Computed values

formula; symmetry; functional; result
Zr2AsSe6; C2/m; r2SCAN+rVV10; "Zr 4d PDOS at E_F (states/eV/Zr atom) 0.21; As 4s PDOS at E_F (states/eV/As atom) 0.31; As 4p PDOS at E_F (states/eV/As atom) 0.041; Se 4p PDOS at E_F (states/eV/Se atom) 0.51"
RbUSeS; R3m; r2SCAN+rVV10; "real part ε_1 of the complex permittivity for 633 nm light 3.3; imaginary part of the dielectric constant at a wavelength of 633 nm 1.2"
LaRh2Ga3; P6/mmm; r2SCAN meta-GGA; average volume per atom 18 A^3/atom
Ti2VGa; P4/mmm; r2SCAN meta-GGA; "reflectivity (450 nm) 56 %; reflectivity (550 nm) 52 %; reflectivity (633 nm) 53 %; reflectivity (650 nm) 54 %"
Ba2Sc3Sn4; P2_1/c; r2SCAN meta-GGA; "worst-axis resistivity scaling figure of merit ρ_0 × λ 309 ×10⁻¹⁶ Ω m²; current spin polarization 48 %"
C10H26Co3N4O20P4; P-1; r2SCAN+U+rVV10; "2p orbital population per N atom (occupied states) 3.5; mean energy of the filled nitrogen 2p states measured from the valence band edge -5.26 eV; 1s orbital population per H atom (occupied states) 0.5; mean energy of the filled hydrogen 1s states measured from the valence band edge -7.28 eV; 3d orbital population per Co atom (occupied states) 7.2; mean energy of the filled cobalt 3d states measured from the valence band edge -2.20 eV"
LiPd4HgP; P4/mmm; r2SCAN meta-GGA; "Li-site V_zz -0.04 ×10²¹ V/m²; EFG asymmetry (Li) 0.00; Li quadrupolar coupling constant C_Q (absolute value) 0.043 MHz; highest Li NQR frequency 0.021 MHz"
Sc2ZrRu; Imm2; r2SCAN meta-GGA; DOS at E_F 0.75 per eV per atom
Ba5In2Al3Sn; P-6m2; r2SCAN meta-GGA; "average QTAIM atomic volume of Ba 31.4 Å³; average QTAIM atomic volume of In 39.4 Å³; average QTAIM atomic volume of Al 24.5 Å³; average QTAIM atomic volume of Sn 63.3 Å³"
RbFe2Cl6; C2; HSE06 hybrid DFT; calculated direct band gap 1.83 eV
Ni2PtSi2; P4/mbm; r2SCAN meta-GGA; average volume per atom 12 A^3/atom
NiPt; C2/m; r2SCAN meta-GGA; "average QTAIM atomic volume of Ni 10.1 Å³; average QTAIM atomic volume of Pt 16.2 Å³"
Mg2(O2)F5; Cmmm; r2SCAN meta-GGA; "shear modulus of elasticity 29.5 GPa; elastic modulus 79.0 GPa; Poisson ratio 0.34; density 2.95 g/cc; bulk modulus of elasticity 80.7 GPa; universal elastic anisotropy index 3.4"
Ga7Al2; P-31m; r2SCAN meta-GGA; "real part ε_1 of the complex permittivity for 633 nm light -63; imaginary part of the dielectric constant at a wavelength of 633 nm 15"
RbNaPaBr6; P-31c; HSE06 hybrid DFT; calculated E_gap 3.4 eV
TaH6C2O2Br3; P-1; r2SCAN+rVV10; "energy above the convex hull 109 meV/atom; cohesive energy of the solid 4.24 eV atom⁻¹; density 3.96 g/cc; ΔH_f (incl. SOC) -0.812 eV atom⁻¹"